{"formula": "acetone adsorbed on Si(100)-(2×1), with one H on each dimer atom", "case": "coverage 0.85 per nm², reacted: C3H7O (with H from the surface, on Si)", "xc": "rev-vdW-DF2//r²SCAN+rVV10", "remark": "not checked against measurements; other products may be lower", "reactive chemisorption energy, gas-phase reference (negative = exothermic) [eV]": -1.60}
{"formula": "EtOH adsorbed on α-cristobalite SiO2(101) with 4.9 Si-CH3 per nm²", "case": "non-dissociative adsorption, θ = 0.61 nm⁻²", "xc": "r²SCAN+rVV10", "remark": "not checked against measurements", "adsorbate binding energy Eb (more negative = stronger binding) [eV]": -0.43}
{"formula": "SiF4/Ge(100)-p(2×2), clean surface with buckled dimers", "case": "non-dissociative adsorption, θ = 0.78 nm⁻²", "xc": "ωB97M-V//r²SCAN+rVV10", "remark": "the same calculation in r2SCAN+rVV10 missed its lab check", "adsorbate binding energy Eb (more negative = stronger binding) [eV]": -0.33}
{"formula": "gas-phase dissociative electron attachment e⁻ + Zn(OH)(Me-amd) → Zn(OH)⁻ + Me-amd", "case": "Me-amd: N,N'-dimethylacetamidinato", "xc": "B2GP-PLYP-D3(BJ)//ωB97X-D3(BJ)", "remark": "not checked against measurements", "thermodynamic threshold (T = 0 K) [eV]": 2.25}
{"formula": "Pt/a-HfO2/Pt junction with (111)-oriented electrodes", "case": "mean line of the regular O atoms 3 to 5.5 Å from the metal in the amorphous HfO2 in a stack", "xc": "r²SCAN ΔSCF", "remark": "one small model of the interface; the stack has a lower, rebuilt form; the oxide's binding energies are probably too high", "O 1s CEBE (zero at EF, scale calibrated to one measured line) [eV]": 529.63}
{"formula": "Lu4B3C4", "sg": "P-1", "case": "r2SCAN-relaxed structure, a < b < c", "xc": "r²SCAN with spin–orbit coupling", "resistivity-mean free path product ρλ in the constant-λ approximation (from the orientationally averaged conductivity) [×10⁻¹⁶ Ω m²]": 25.0}
{"formula": "the aqueous cleavage of the Si-O bond of Si(OH)3-OSi(OH)3 (a cluster model of SiO2) by water (helped by F⁻)", "case": "3 further explicit waters, etchant at 1 mol/L, associative path", "xc": "ωB97M-V/SMD//B3LYP-D4", "remark": "this method missed its lab check", "reactant-complex free energy at 25 °C, referenced to the free reactants [kJ/mol]": -6.4, "ΔG of the adduct intermediate with respect to the separate reactants at 25 °C [kJ/mol]": 57.9, "Gibbs free energy of TS2 (Si–O bond cleavage with H transfer) relative to the separated reactants at 25 °C [kJ/mol]": 58.3, "ΔG of the product complex vs. separated reactants (25 °C) [kJ/mol]": -2.9}
{"formula": "wurtzite AlN containing 83.3 at.% gallium relative to total cations", "case": "zero stress, single Ga40Al8N48 SQS, homogeneous polarization switching via the nonpolar h-BN-like phase", "xc": "DFT (LDA)", "remark": "the same calculation in r2SCAN+rVV10 missed its lab check; real films switch at far lower fields", "ideal coercive field from the steepest point of the switching energy profile, forward [MV/cm]": 42.2, "intrinsic switching field from the maximum slope of the energy path, backward [MV/cm]": 42.1}
{"formula": "the gas-phase reaction SiBr(OMe)3 → Si(OMe)3 + Br", "xc": "a collision-limit estimate on r²SCAN-D4//PBE0-D3(BJ)", "remark": "not checked against measurements", "upper-limit estimate of log10(k∞ / s⁻¹) at T = 200 °C": -28.7, "upper-limit estimate of log10(k∞ / s⁻¹) at T = 300 °C": -20.7, "upper-limit estimate of log10(k∞ / s⁻¹) at T = 400 °C": -15.1}
{"formula": "fluorine-on-oxygen substitutional defect in amorphous indium-gallium-zinc oxide (In:Ga:Zn molar ratio of 2:1:3)", "xc": "DFT-r2SCAN", "remark": "a learned potential made the glass; not checked against measurements", "standard deviation across sites of the reaction energy ΔE for V_O (q = 0) + ½F2 → filled vacancy (q = +1) at EF = E_CBM [eV]": 0.48}
{"formula": "an isolated pair of neutral V and Sr atoms", "case": "lowest electronic state found, head-on collision, by centre-of-mass energy", "xc": "scalar-relativistic Hartree-Fock", "remark": "not checked against measurements", "distance of closest approach r0 at E = 3000 eV [angstrom]": 0.3927}
{"formula": "non-crystalline In-Ga oxide of metal composition In:Ga = 1:5", "case": "O atom (bonded to 3 Ga at 1.84 to 1.98 Å) (the 4th highest in coupling of 4 such), melt-quench model no. 1, without defects", "xc": "LAK on r²SCAN geometries", "remark": "such values missed their lab check; a learned potential made the glass", "nuclear quadrupole coupling constant C_Q of ¹⁷O [MHz]": 5.08}
{"formula": "a (110) superlattice of rock-salt MgO and CaO", "case": "1 and 1 cation planes in turn, stress-free, space group P4/mmm, pseudocubic axes a ≤ b", "xc": "DFT-PBEsol", "remark": "the same calculation in r2SCAN+rVV10 missed its lab check", "a-axis soft-mode frequency [cm-1]": 138, "b-axis soft-mode frequency [cm-1]": 138, "soft-mode frequency along the c axis [cm-1]": 123, "soft-mode fraction of the ionic dielectric constant along a": 0.92, "proportion of the ionic dielectric response along b arising from the soft phonon": 0.92, "relative weight of the soft mode in the phonon part of the permittivity (E ∥ c)": 0.95}
{"formula": "a-HfO2 on a-SiO2", "case": "Hf atom (bonded to 5 O at 1.90 to 2.14 Å; 2.4 Å from the defect's centre; 0.6 Å into the amorphous HfO2 from the interface) at an O vacancy (charge +2; 2.7 Å into the amorphous HfO2 from the interface) in a stack", "xc": "r²SCAN ΔSCF on HSE06 geometries", "remark": "atoms' shifts narrowly missed their lab check; one small model of the interface; includes a wider rearrangement of the stack; the frozen core made Hf's shifts 21% too large in test molecules", "Hf 4f BE shift vs. the same atom without the defect [eV]": 0.68}
{"formula": "pristine ruthenium (0001) substrate", "case": "surface Ru atom (bonded to 9 Ru, and to F of the adsorbate; level with the adsorbate-free surface's top heavy atom; one of 4 alike) beside intact adsorbed WF6, adsorbed at an areal density of 0.99/nm²", "xc": "r²SCAN on r²SCAN+rVV10 geometries", "Q_Bader of Ru (ground state) [e]": 0.15, "Bader atomic charge q(Ru) in the core-hole final state, hole charge counted [e]": -0.14, "initial-state ΔBE(Ru 3d5/2) range across like atoms (max − min) [eV]": 0.13}
{"formula": "low-density amorphous InGaZnO4 (4.75 g/cm³)", "case": "Zn atom (neighbours O at 1.96, 1.97, 2.02 and 2.11 Å; nearest metal Zn at 2.99 Å; 4.05 Å from the defect) at an O vacancy (charge +1; the missing O was bonded to 1 In, 1 Ga and 1 Zn; nearest metals In at 1.8 Å, Zn at 2.0 Å, Ga at 2.8 Å, In at 3.6 Å and Zn at 4.0 Å)", "xc": "LAK on r²SCAN geometries", "remark": "a learned potential made the glass; this form is never the stable one in HSE06", "local s spin magnetization inside the PAW sphere [electrons]": -0.002, "p-orbital spin population in the atom's PAW sphere [electrons]": -0.001, "local d spin magnetization in the PAW sphere [electrons]": 0.001}
{"formula": "Ga2O3 in the amorphous phase", "case": "O atom (bonded to 4 Ga at 1.87 to 2.32 Å), melt-quench model no. 1, without defects", "xc": "DFT-r2SCAN", "remark": "such values missed their lab check; a learned potential made the glass; the sign means little, as η is near 1", "nuclear quadrupole coupling constant C_Q of ¹⁷O [MHz]": -2.23, "EFG asymmetry parameter η": 0.94}
{"formula": "clean (110) surface of tungsten", "case": "(cyclopentadienyl)tris(dimethylamido)hafnium adsorbed on a full inhibitor layer of hexanethiol (bound by HexSH → C6H13S* + ½ H2; 6.1 per nm²), less one molecule per cell,, A = 1.48 nm² per cell", "xc": "transition-state theory on optB88-vdW//r²SCAN+rVV10", "remark": "not checked against measurements; the reference layer relaxed to a lower form; with estimated vibrations", "Arrhenius parameter Ea of molecular desorption at 250 °C [eV]": 0.92, "log10 of the rate constant for non-dissociative desorption in s⁻¹ at 150 °C": 8.1, "log10 of the rate constant for non-dissociative desorption in s⁻¹ at 250 °C": 10.2, "log10 of the rate constant for non-dissociative desorption in s⁻¹ at 350 °C": 11.6}
{"formula": "clean (111) surface of platinum", "case": "reaction [C4H9S]* + MoO2Cl2 → Cl* + [C4H9S]MoO2Cl at a full inhibitor layer of butanethiol (bound by BuSH → C4H9S* + ½ H2; 5.4 per nm²), less one molecule per cell,, 1.67 nm² surface unit cell, gas-phase pressure of 10 Pa", "xc": "transition-state theory on rev-vdW-DF2//r²SCAN+rVV10", "remark": "not checked against measurements; from a constrained structure, not a true saddle; the adsorbed precursor is ionized, so this holds only at about one per cell; the products lie above the transition state; the separated products may be too high; the top may be a constrained point on the way into the layer; with estimated vibrations", "log10 of the net rate per site in s⁻¹ at 250 °C, ignoring competing reactions": -7.0, "log10 of the net rate per site in s⁻¹ at 400 °C, ignoring competing reactions": -4.2, "log10 of the net rate per site in s⁻¹ at 550 °C, ignoring competing reactions": -2.5}
{"formula": "a-HfO2 with a surface OH coverage of 6.7 per nm²", "case": "reaction [C4H4N]* + HfCl4 → Cl* + [C4H4N]HfCl3 at a full inhibitor layer of pyrrole (bound by pyrrole + OH* → C4H4N* + H2O; 3.3 per nm²), less one molecule per cell,, 1.19 nm² surface unit cell, gas-phase pressure of 10 Pa", "xc": "transition-state theory on optB88-vdW//r²SCAN+rVV10", "remark": "not checked against measurements; in the adsorbed product the ligand only bridges to the surface; one patch of a glass that a learned potential made; the separated products may be too high; with estimated vibrations", "activation energy from the local Arrhenius slope for gaseous product desorption at 250 °C [eV]": 1.05, "log10 of the desorption rate constant of the gaseous product in s⁻¹ at 250 °C": 8.4}
{"formula": "antiparallel bilayer of HfS2 with its upper layer shifted 5/12 of the cell's long diagonal from AbC CbA stacking", "case": "at -4% biaxial strain, sites lettered from the bottom, anions in capitals, AbC AcB is at 1/3", "xc": "r²SCAN+rVV10", "remark": "not checked against measurements", "E_tot − E_tot(AbC AcB stacking) [meV per unit cell]": 6.18, "distance from the top atomic plane of the lower layer to the bottom atomic plane of the upper layer [angstrom]": 3.112, "electrostatic potential jump from the vacuum below to the vacuum above [mV]": 44.1}
{"formula": "hafnium nitride (HfN)", "sg": "Fm-3m", "case": "Si diffusion by exchange with a vacancy, at a N lattice site with a paired N vacancy, rich limits bounded by the pure elements or by spontaneously forming vacancies, no competing compounds included", "xc": "RPBE on r²SCAN geometries", "remark": "the same calculation in r2SCAN missed its lab check; diffusion in real samples may be far faster", "Hf-rich activation energy for diffusion via equilibrium vacancies [eV]": 3.19, "N-rich activation energy for diffusion via equilibrium vacancies [eV]": 3.95}
{"formula": "bare wurtzite ZnO(10-10)", "case": "reaction Zn(dmae)* + Hdmae(g) → Zn(dmae)2* + H* (on O) (dmae = 2-dimethylaminoethoxide) at a top Zn atom (originally bonded to 3 O), 1.34 nm² cell", "xc": "ωB97M-V//r²SCAN+rVV10", "remark": "not checked against measurements; crowded by its periodic images", "reaction energy ΔE for taking up the ligand [eV]": -2.64}
{"formula": "GaAl7N8", "sg": "Cm", "case": "interstitial C, an ordered alloy", "xc": "DFT-r2SCAN", "remark": "the spin is unsure; a lower state may be missing", "unpaired electron count at charge +4": 0.0, "unpaired electron count at charge +2": 0.0, "unpaired electron count at charge +1": 1, "unpaired electron count at charge -1": 1, "unpaired electron count at charge -2": 0.0, "local magnetic moment on the C atom in charge state +1, within its PAW sphere [μ_B]": 0.13}